tetragonal hafnium zirconium niobium silicide (HfZrNb2Si2) [I4mm, tetragonal] | DFT (PBEsol) | average DOS within approximately ±0.2 eV of the Fermi level 0.459 states/eV per atom | isotropic shear modulus μ (Hill approximation) 63.60 GPa | VRH Young's modulus 169.0 GPa | second-order elastic constant C11 207.3 GPa | second-order elastic constant C12 186.7 GPa | second-order elastic constant C13 87.61 GPa